Cd2SeS in P-4m2, +1.5% biaxial strain in the (001) plane; PBEsol; elastic strain energy 1.496 meV per atom; mean in-plane normal stress in the tension-positive convention 0.670 GPa
HfTa2Nb2C5 in R-3m, -4.5% biaxial strain in the (0001) plane, other dimensions held; WC; DOS within ~0.2 eV of EF 0.279 states/eV per atom
La3Al in Pm-3m; r²SCAN; formation energy per atom -0.22 eV per atom
ordered In0.6Ga0.2Al0.2Sb in Cm, +1% uniaxial deformation along [100]; PBE; mean atomic volume 34.0 Å^3/atom